First-principles data

| crystal | symmetry | method | result |
|---|---|---|---|
| ordered Hf0.25Zr0.75C | Pm-3m | PET-OMAD-S (machine-learned potential) | E_f -0.95 eV atom⁻¹ |
| Sc2GaN3 | I4/mmm | GGA-PBEsol | harmonic average of the effective mass of holes over crystal directions 0.338 m₀; GH 144.5 GPa; Hill-averaged Young's modulus 352.7 GPa; elastic stiffness constant C11 418.0 GPa; elastic stiffness constant C12 69.47 GPa |